{"formula": "a regular O atom (as a self-trapping site) near the interface of amorphous Al2O3 on amorphous InGaZn4O7", "case": "3.0 Å into the amorphous Al2O3 from interface 1, at a site bonded to 2 Al, Fermi level at the VBM of amorphous InGaZn4O7", "xc": "HSE06", "remark": "one site in one model; not checked against measurements", "formation energy from the neutral site as built (charge +1) [eV]": -0.10, "formation energy from the neutral site as built (charge 0) [eV]": 0.00}
{"formula": "regular Ga atom (as a self-trapping site) near the interface of amorphous Al2O3 on amorphous InGa3Zn2O8", "case": "1.1 Å into the amorphous InGa3Zn2O8 from interface 1, at a site bonded to 4 O, Fermi level at the VBM of amorphous InGa3Zn2O8", "xc": "HISS", "remark": "one site in one model; not checked against measurements", "formation energy from the neutral site as built (charge 0) [eV]": 0.00}
{"formula": "non-defect Ge–Ge bond near the interface of Ge(001) covered by GeO2", "case": "0.8 Å into the Ge from interface 2, at a site bonded to 3 Ge + 1 O, Fermi level at the VBM of Ge", "xc": "HISS", "remark": "one site in one model; not checked against measurements", "formation energy from the neutral site as built (charge 0) [eV]": 0.00}